First-principles data

Pd2Si (P-62m) by BEEF-vdW -> density of states N(E) averaged over approximately EF ± 0.2 eV 0.218 states/eV per atom
RuIr7 (Fm-3m) by DFT-PBEsol (remark: doubtful) -> density of states N(E) averaged over approximately EF ± 0.2 eV 0.953 states/eV per atom
yttrium scandium oxide (YScO3) (R3c) by CAM-B3LYP -> atomic volume 13 A^3/atom
TlInTeS4 (I-4) by DFT-r2SCAN -> ρ 4.987 g/cm^3, avg. NN distance rNN 2.541 Å, lattice constant a 7.441 Å, c-axis lattice parameter 6.917 Å, average distance d_avg from In to the 4 nearest atoms 2.501 Å, average distance d_avg from Tl to the 4 nearest atoms 2.579 Å
L12 Fe3Pt (Pm-3m), +1.2% biaxial strain in the (110) plane by DFT-r2SCAN -> wavenumber of the lowest-lying optical phonon at the Brillouin zone centre (negative if imaginary) 113.3 1/cm
Ti3Se2S4 (C2/m), at 1 GPa by BEEF-vdW -> density of states N(E) averaged over approximately EF ± 0.2 eV 0.185 states/eV per atom
intermetallic RhPd2Sn (P4/mmm) by MACE-MPA-0 (machine-learned potential) -> C44 78.19 GPa, νH 0.321, speed of sound (longitudinal, polycrystalline) 4.601 km s⁻¹, isotropic aggregate VS 2.364 km s⁻¹, Debye temperature from elastic constants 311.2 K
RaSnF6 (R-3) by DFT-PBEsol -> electron effective mass m* 0.55 m_0